DFT results

The ligand transfer F* + Zn(C2H5)2 → C2H5* + ZnF(C2H5), which hands C2H5 to a top Li atom (originally bonded to 5 F) on LiF(100) surface (surface unit cell of 1.18 nm²) was studied in ωB97M-V//r2SCAN+rVV10 (remark: r2SCAN+rVV10 missed its lab check on barriers; a higher saddle may lie on the way; no saddle was found), where its effective barrier including desorption, defined as the largest rise from any state to a later state equals 2.99 eV.
Within RPBE//rev-vdW-DF2, the reaction AlHCl* → AlCl* + H* on Al-terminated Ni2Al3(10-11) (remark: this method puts whole depositions too far uphill) is found to have a reaction energy relative to isolated adsorbed species, without coadsorbate interactions of -0.30 eV.
scission of surface-bound CCHCCCHCHCC into surface-bound CHCCCHCHCC and a carbon adatom on Rh(100) was studied in optB88-vdW//rev-vdW-DF2 (remark: not checked against measurements), where its reaction energy relative to isolated adsorbed species, without coadsorbate interactions equals -0.48 eV.
a 6-atom Sb cluster on W(110), with half a layer of O in threefold hollows (2×1) (lowest form found, unreacted with the surface) was studied in RPBE (remark: the same calculation in r2SCAN+rVV10 missed its lab check; the flat form isn't level), where its energy released per atom when isolated adatoms aggregate into the cluster (positive if exothermic) equals -0.26 eV, its E<sub>detach</sub> (one atom to an isolated adatom) equals -0.16 eV, its E<sub>b</sub> = (E<sub>slab</sub> + n E<sub>atom</sub> − E<sub>cluster</sub>/slab)/n equals 2.40 eV and its energy required to break up into separate 3- and 3-atom clusters on the surface equals -1.29 eV.
the gas-phase dissociative ionization e⁻ + PtHMe(cod) → PtMe(cod) + H⁺ + 2 e⁻ (cod: 1,5-cyclooctadiene) was studied in PBE0-D3(BJ)//ωB97X-D3(BJ) (remark: not checked against measurements), where its thermochemical reaction threshold ΔE(0 K) equals 17.03 eV.
Within DD-PBE0 on HSE06 geometries, Ga on Si's site next to interstitial Li in alpha-quartz SiO2 (space group P3221) (charge -1, spin 1/2, about C1 symmetry, nucleus: O with 1 Si at 1.57 Å and 1 Ga at 1.88 Å, 1.88 Å from the atom with the most spin) (remark: this charge is never the stable one) is found to have an isotropic ¹⁷O hyperfine constant A<sub>iso</sub> of -123 MHz, a ¹⁷O dipolar hyperfine coupling T (A∥ = a<sub>iso</sub> + 2T) of -19.3 MHz and a spin density integrated over the atom's Voronoi cell of 0.127 electrons.
Al–Gd co-doped polar o-phase Hf<sub>0.5</sub>Zr<sub>0.5</sub>O<sub>2</sub> (Pca2_1) with Al on 3.12% and Gd on 3.12% of cation sites, compensated by vacancies on 1.56% of O sites (zero stress, one Hf<sub>15</sub>Zr<sub>15</sub>AlGdO<sub>63</sub> SQS supercell, coherent switching path through the t-phase) was studied in r2SCAN+rVV10 (remark: not checked against measurements), where its energy barrier for polarization reversal equals 39.5 meV per formula unit, its energy difference between the reversed and initial states at fixed dopant positions equals 10.7 meV per formula unit and its P<sub>sp</sub> (half the switching charge along c) equals 47.3 μC/cm².
a slab of hexagonal wurtzite Ga<sub>0.67</sub>Sc<sub>0.33</sub>N(0001) in contact on both sides with the B-terminated surface of short-circuited TiB<sub>2</sub>(0001) electrodes (thickness 8 cation planes, zigzag-chain ordered alloy (minority cation), AlB<sub>2</sub>-type TiB<sub>2</sub> electrodes strained to the film's lattice, monodomain) was studied in RPBE on r2SCAN+rVV10 geometries (remark: the same calculation in r2SCAN+rVV10 missed its lab check; the electrode is strained by up to 5.3%; an electrode reconstructed; an interface reacted; includes any change in the interface's bonding), where its change in electron Schottky barrier height on polarization reversal (P away from minus toward the electrode) equals -0.88 eV.
the reaction CH3CHC* → CH2CHC* + H* on Mo/Si-terminated tetragonal MoSi2(110) was studied in r2SCAN+rVV10//rev-vdW-DF2 (remark: not checked against measurements), where its reaction energy relative to isolated adsorbed species, without coadsorbate interactions equals 0.18 eV.
a lone aluminum adatom at a B step on Al(111) whose edge has tantalum in every second site was studied in PBEsol (remark: the added element's arrangement is assumed), where its energy at the lower step edge relative to the terrace equals -1.240 eV.
Within r2SCAN, an O atom (bonded to 1 Ga and 3 Zn at 1.86 to 2.19 Å) in amorphous gallium-zinc oxide (1:2 Ga:Zn) (defect-free, melt-quenched sample 7) (remark: such values missed their lab check; a learned potential made the glass; the sign means little, as η is near 1) is found to have a nuclear quadrupole coupling constant C_Q of ¹⁷O of 3.16 MHz and an asymmetry η<sub>Q</sub> of the quadrupole coupling tensor of 0.90.
Substitutional carbon on the silicon site neighboring substitutional boron on the silicon site in β-Si<sub>3</sub>N<sub>4</sub> (space group P6<sub>3</sub>/m) (M<sub>tot</sub> = 1 μ_B at q = 0, M<sub>tot</sub> = 0 μ_B at q = -1, metastable state at q = 0) was studied in DD-r2SCAN + one-dimensional multiphonon theory with HSE06 coupling (remark: the pair isn't bound at some charges; from an extrapolated curve; near or past the s-wave limit, so it only shows fast capture; such values missed their lab check badly, and real capture can be far faster), where its direct multiphonon hole capture cross-section at room temperature, charge state -1 equals 4.5e-14 cm².
An O atom (bonded to 2 Si at 1.64 Å with an angle of 137°; 3.6 Å from the defect's centre; 4.7 Å into the amorphous SiO2 from the other interface) at interstitial C (charge 0; 5.7 Å into the amorphous SiO2 from the interface) in a stack of 4H-SiC(1-100)/SiO<sub>2</sub> interface structure was studied in HSE06 ΔSCF (remark: atoms' shifts narrowly missed their lab check; one small model of the interface), where its O 1s core-level shift relative to the same atom in the defect-free structure equals -0.15 eV.
Interstitial Ar in tetragonal PbTiO3 (space group P4mm) was studied in HSE06 (remark: the guest may have taken a host atom's site; this charge state isn't settled), where its nearest-neighbour Ar–Ti distance, charge state +4 equals 2.53 Å, its nearest-neighbour Ar–O distance, charge state +2 equals 2.52 Å and its nearest-neighbour Ar–O distance, charge state 0 equals 2.49 Å.
A surface Ti atom (bonded to 8 Si, and to O of the adsorbate; 0.1 Å above the adsorbate-free surface's top heavy atom) beside reacted W(CO)6 (split into C6O5W (on Si and Ti) and O (on Si and Ti)) on clean (001) face of TiSi<sub>2</sub> in the C54 structure (surface concentration Γ = 0.64 nm⁻²) was studied in r2SCAN+rVV10 (remark: the thin slab distorts; the surface is metastable, as it has a lower form; other products may be lower), where its length of the shortest titanium–silicon bond equals 2.59 Å, its longest Ti–Si bond length equals 2.85 Å and its length of the Ti-O bond to the adsorbed species equals 2.27 Å.
A carbon-site vacancy neighboring substitutional vanadium on the silicon site in 4H-SiC (h site of C, k site of Si, net magnetization 0 μB in the -1 charge state and 1 μB in the -2 charge state, -1 charge state in a metastable structure) was studied in HSE06 (remark: may be a broken-symmetry spin state; a lower electronic state was found; from an extrapolated curve; such barriers missed their lab check, and real ones can be far lower), where its classical hole capture barrier at charge -2 from the configuration coordinate diagram equals 2.27 eV.
Within transition-state theory on rev-vdW-DF2//r2SCAN+rVV10, the ligand transfer F* + SOCl2 → Cl* + SOFCl, which hands Cl to a top Al atom (originally bonded to 5 F) on α-AlF<sub>3</sub>(01-12) (CN = 5 site) (surface unit cell of 1.92 nm²) (remark: r2SCAN+rVV10 missed its lab check on barriers; a higher saddle may lie on the way; a lower path may exist; the barrier may be largely the molecule's release from another site; the products lie above the transition state) is found to have a common logarithm of the reaction frequency per free site in s⁻¹ at 250 °C, gas supplied at 1 Torr of -1.8, a common logarithm of the reaction frequency per free site in s⁻¹ at 350 °C, gas supplied at 1 Torr of -1.4, a common logarithm of the elementary-step rate constant in s⁻¹ at 150 °C, referenced to the adsorbed state of -3.8, a common logarithm of the elementary-step rate constant in s⁻¹ at 250 °C, referenced to the adsorbed state of -0.5 and a common logarithm of the elementary-step rate constant in s⁻¹ at 350 °C, referenced to the adsorbed state of 1.7.
Within RPBE//r2SCAN+rVV10, the etch step *Ge + *OH + HBr(g) → *Ge-Br + H2O(g) (HBr turning OH into H2O; once the site has reacted with 1 HBr) on bare (110)-oriented rutile GeO<sub>2</sub> surface (1.07 nm² supercell) (remark: not checked against measurements; a better way to the gas may need less; sensitive to the slab's thickness) is found to have an E<sub>des</sub> of the gaseous product of 1.15 eV.
N<sub>2</sub>H<sub>4</sub>(ads) → NH<sub>2</sub>NH(ads) + H(ads) on Ru(0001) at a Cl precoverage of 5.9 nm⁻² (1.02 nm² surface supercell) was studied in RPBE//rev-vdW-DF2 (remark: not checked against measurements), where its reaction energy relative to isolated adsorbed species, without coadsorbate interactions equals 0.14 eV.
Within HSE06 ΔSCF, an Al atom (bonded to 4 O at 1.77 to 1.88 Å; 2.0 Å from the defect's centre; 2.8 Å into the amorphous Al2O3 from the interface at the Ga face (0001) of Al0.25Ga0.75N) at an O vacancy (charge +1; spin moment 1 μB; 3.0 Å into the amorphous Al2O3 from the interface at the Ga face (0001) of Al0.25Ga0.75N) in a stack of Al<sub>2</sub>O<sub>3</sub>/Al<sub>0.25</sub>Ga<sub>0.75</sub>N(0001) (remark: atoms' shifts narrowly missed their lab check; one small model of the interface; the glass has partly ordered; the mean of any spin-split line; the frozen core made Al's shifts 12% off in test molecules; includes this model's interface dipole) is found to have an Al 2p binding energy shift referenced to the average in the interior of defect-free Al<sub>0.25</sub>Ga<sub>0.75</sub>N of 0.76 eV.
Within harmonic transition-state theory on rev-vdW-DF2, the reaction cyclo[CH(SiI2)CHCHCHCH]* → (Cp)* + SiI2* on Si/Ti-terminated Ti5Si3(0001) (remark: this method missed its lab check on barriers; the surface itself rearranges; the program warned about an electronic state) is found to have a lg(k<sub>fwd</sub>/s⁻¹) at 200 °C of 4.7, a lg(k<sub>fwd</sub>/s⁻¹) at 300 °C of 6.1 and a lg(k<sub>fwd</sub>/s⁻¹) at 400 °C of 7.2.
indium in place of an ruthenium atom in amorphous Ru<sub>50</sub>Zr<sub>50</sub> (averaged over sites) was studied in RPBE on r2SCAN geometries (remark: not checked against measurements; a learned potential made the glass; some hops differ from the host atom's; sites were chosen for an easy hop of the host's atom), where its binding energy to a neighboring Ru vacancy (positive = attractive) equals 0.03 eV.
the H-elimination step cyclo[C(CH<sub>2</sub>CH<sub>3</sub>)(SiH)CHCHCHCH]* → cyclo[C(CH<sub>2</sub>CH<sub>3</sub>)(Si)CHCHCHCH]* + H* on a CoSi<sub>2</sub>(110) slab with Co/Si termination was studied in RPBE//rev-vdW-DF2, where its E<sub>TS</sub> − E<sub>IS</sub>, with the adsorbed reactant as initial state equals 0.00 eV.
Si dangling bond with mixed Ge/O/Si backbonding near the interface of a HfO<sub>2</sub>/SiO<sub>2</sub> stack on Si<sub>0.5</sub>Ge<sub>0.5</sub>(001) pseudomorphic to Si (0.4 Å into the Si0.5Ge0.5 from interface 4, the lower (001) face of Si0.5Ge0.5 against SiO2, total charge 0, reaction: Si-H + H2O → Si-OH + H2) was studied in HISS (remark: one path at one site in one model; the products have a lower arrangement; not checked against measurements), where its energy of the transition state relative to the final state equals 1.56 eV.